Computed values

When gaseous Zr(NMe2)(OH)3 (name: (dimethylamido)trihydroxozirconium) is calculated with CCSD(T)//ωB97X-D3(BJ) (remark: not checked against measurements), the vertical ionization potential is 8.14 eV and the adiabatic ionization energy is 7.45 eV.

When the gas-phase reaction SiFI₃ + HI → SiI₄ + HF is calculated with ωB97M-V//ωB97X-D3(BJ) (remark: this method missed its lab check on activation energies), the enthalpy barrier at 298 K with respect to the free reactants on the singlet potential energy surface is 185.8 kJ mol⁻¹.

When adsorbed SiCl$_{3}$I on Co/Si-terminated CoSi$_{2}$(110) is calculated with r2SCAN+rVV10//rev-vdW-DF2 (remark: the same calculation in rev-vdW-DF2 missed its lab check), the adsorption energy E$_{ads}$ (negative = bound) is -0.81 eV and the ΔE$_{form}$ (ref. HCl(g), SiH$_{4}$(g), HI(g), H$_{2}$(g)) is -3.95 eV.

When the reaction Si-N-H* + Si2Cl6 → Si-N-Si(SiCl3)Cl2* + HCl (next cycle's ligand exchange; following N-H* + SiCl4 → N-SiCl3* + HCl and then N-SiCl3* + NH3 → N-SiCl2(NH2)* + HCl and then N-SiCl2(NH2)* + NH3 → N-SiCl(NH2)2* + HCl and then N-SiCl(NH2)2* + NH3 → N-Si(NH2)3* + HCl; the grafted Si is bonded to one NH of the surface; SiCl3 = trichlorosilyl) on β-Si$_{3}$N$_{4}$(0001) surface with 6.0 NH$_{2}$/nm² and 6.0 NH/nm² (A$_{cell}$ = 1.50 nm²) is calculated with RPBE//r2SCAN+rVV10 (remark: not checked against measurements), the pre-reaction adsorption energy (negative = energetically favorable) is 0.40 eV, the reaction energy from separated reactants to separated products is 0.51 eV, the ΔE from infinitely separated reactants to infinitely separated products for the best of the sites tested is 0.31 eV, the ΔE$_{rxn}$ from separated reactants to products still adsorbed on the surface is 0.58 eV and the energy required to desorb the gaseous product is -0.07 eV.

When the silver-containing Σ = 7 (321)[-111] symmetrical tilt boundary in body-centred cubic Mo (substitutional at Mo site, 5.38 solute atoms/nm²) is calculated with PBEsol + Landauer transport (remark: the same calculation in r2SCAN missed its lab check on pure metals' clean boundaries; the solute changed the boundary's structure; may not be converged), the additional specific resistance due to the solute is 0.231 fΩ m², the area-normalized resistance is 0.970 fΩ m², the mean electron reflection probability is 54.4 % and the Landauer conductance per unit area is 0.5611 ×10¹⁵ S/m².

When an O atom (bonded to 3 Ga; 3.69 Å from the defect) at an O vacancy holding one H (charge +1; as H on metal; the missing O was bonded to 2 Ga and 1 Zn; nearest metals Ga at 1.7 Å, Ga at 2.2 Å, Zn at 2.7 Å, Ga at 2.9 Å and Ga at 3.5 Å) in amorphous In-Ga-Zn-O (In:Ga:Zn = 1:4:1) is calculated with HSE06 on r2SCAN geometries (remark: such values missed their lab check; a learned potential made the glass), the ¹⁷O quadrupole coupling constant (C_Q) is 5.75 MHz.

When the intermediate in the aqueous cleavage of the Ga-O bond of GaF2(H2O)-OGa(OH)2(H2O) (a cluster model of Ga2O3) by F⁻ (3 further explicit waters, etchant at 1 mol/L, a path on which the metal first binds the new group; at this point: with the bond whole and a new group other than water on the metal) is calculated with ωB97M-V/SMD//B3LYP-D4, the Ga-O Wiberg bond order (bond to the leaving group) is 0.39.

We ran r2SCAN+rVV10 on rearranged hydroxylated h-La$_{2}$O$_{3}$(0001) (OH-terminated) + 6.7 adsorbed HCl/nm² (1.20 nm² slab cell) (remark: a rebuilt layer, which a real surface needn't reach; from a provisional projection) and found that its average O-La back-bond ICOHP before surface modification (bonds that stay intact, surface O that receives 1 added H) is -3.15 eV.

When a free-standing 1.31 nm thick (0001) film of TaSi2 in P6222 (6 atomic layers) is calculated with PBEsol + non-self-consistent spin-orbit coupling on rescaled r2SCAN geometries, the DOS at E$_{F}$ is 0.682 states/(eV atom).

We ran ωB97X-D3(BJ) on the initial complex formed between RhCl(PF₃) and CH₃OH in the gas phase before the oxidative-addition step that yields RhH(CH₃O)Cl(PF₃) (triplet state) and found that its oxygen–hydrogen distance for the bond that the reaction cleaves is 0.97 Å, its Mayer bond order for the oxygen–hydrogen bond that undergoes cleavage in the reaction is 0.93, its Rh-O bond distance (bond that forms during the reaction) is 2.43 Å, its Mayer bond order of the Rh–O bond formed in the reaction is 0.22, its Rh-H bond distance (bond that forms during the reaction) is 2.60 Å and its Mayer bond order of the Rh–H bond formed in the reaction is 0.00.

When an excess Ir atom in non-crystalline ZrSiO$_{4}$ (defect charge 0, ensemble average over cells) is calculated with r2SCAN+rVV10 on r2SCAN geometries (remark: not checked against measurements; a learned potential made the glass; a lower path may be missing), the overall barrier to travel 10 Å from the most stable position is 2.30 eV.

We ran harmonic transition-state theory on r2SCAN+rVV10//rev-vdW-DF2 on the reaction Ti(N(CH3)2)2Cl2* → Ti(CH3NCH2)(N(CH3)2)Cl2* + H* on Al-terminated Al3Ti(110) precovered with 17.1 H per nm² (slab cell with a surface area of 1.4 nm²) (remark: the same calculation in rev-vdW-DF2 missed its lab check on clean surfaces' barriers; the layer rearranges into a higher form than its reference, and a lower one may exist; the barrier may be far too high, as the path may not begin at the reactant's lowest pose; the search may have missed a lower arrangement of the layer; the barrier may be too low, as DFT didn't follow the whole path; may be too fast, as any rise to the separated fragments isn't counted) and found that its log10 of the rate constant of the forward reaction in s⁻¹ at 200 °C is -0.7, its log10 of the rate constant of the forward reaction in s⁻¹ at 300 °C is 1.7 and its log10 of the rate constant of the forward reaction in s⁻¹ at 400 °C is 3.3.

When the reaction CF* → C* + F* on Ru(0001) precovered with 5.9 I per nm² (1.02 nm² cell) is calculated with optB88-vdW//rev-vdW-DF2 (remark: not checked against measurements), the ΔE$_{rxn}$ (species adsorbed separately) is -0.20 eV.

We ran harmonic transition-state theory on optB88-vdW//rev-vdW-DF2 on the reaction WOCl4* + Si* → WOCl3* + SiCl* on Si-terminated tetragonal WSi2(112) precovered with 12.1 O per nm² (1.24 nm² cell) (remark: the same calculation in rev-vdW-DF2 missed its lab check on clean surfaces' barriers; the surface itself rearranges; it may split as it lands; the layer rearranges into a higher form than its reference, and a lower one may exist; the barrier may be far too high, as the path may not begin at the reactant's lowest pose; may include a further rebuilding of the surface; a lower path may have been missed) and found that its 200 °C forward rate constant per site at unit coverages, log10(k/s⁻¹) is -41.5, its 300 °C forward rate constant per site at unit coverages, log10(k/s⁻¹) is -32.1 and its 400 °C forward rate constant per site at unit coverages, log10(k/s⁻¹) is -25.5.

When the etch step (*O)TiF3 + H2O(g) → *OH + TiF3(OH)(g) (H2O breaking the last Ti-O back bond; once the site has reacted with 2 HF; Ti in place of the reacting Si atom; the site also has a dative bond to *OH) on α-cristobalite SiO$_{2}$(101) slab terminated by 4.9 single Si–OH groups per nm² of surface (A$_{cell}$ = 1.63 nm²) is calculated with r2SCAN+rVV10, the computed pre-reaction bandgap of the thin slab with surface states is 4.39 eV and the computed gap between the highest occupied and lowest unoccupied levels of the thin slab, surface states included, after the step and loss of any gaseous product is 6.48 eV.

When the F adatom on the (110) surface of ruthenium aluminide in Pm-3m (vicinal (5 4 -1), unreconstructed, [1-11] step direction, terrace width 10.9 Å, F in the middle of the terrace (1 Al + 1 Ru of the terrace), 10.3 Å of step per F) is calculated with DFT (PBEsol), the vertical distance above the unrelaxed terrace plane, smaller of 2 distinct values is 1.56 Å, the maximum of the 2 distinct heights above the unrelaxed terrace is 1.57 Å, the shortest F-Al interatomic distance, lower of 2 distinct values is 1.78 Å and the d$_{min}$(F–Al), higher of 2 distinct values is 1.79 Å.